Calculated properties

compound	case	theory	remark	a_iso(¹¹⁵In) [MHz]	smallest-magnitude eigenvalue of the In-115 hyperfine matrix [MHz]	intermediate-magnitude principal value of the ¹¹⁵In hyperfine tensor [MHz]	strongest principal hyperfine coupling to the indium-115 nucleus [MHz]
InGaZnO4 (amorphous)	In atom (neighbours O at 2.04, 2.09, 2.09 and 2.60 Å; nearest metal Ga at 3.20 Å; 1.72 Å from the defect) at an O vacancy (charge +1; the missing O was bonded to 2 In and 1 Ga; nearest metals In at 1.7 Å, Ga at 1.9 Å, In at 2.3 Å, Ga at 3.7 Å and Ga at 3.7 Å)	HSE06 on r²SCAN geometries	not checked against measurements; a learned potential made the glass; this method's Ga and In couplings were 30 to 70% too small in two measured radicals; the isotropic part lacks core polarization; this form is never the stable one in HSE06	1104	1034	1039	1240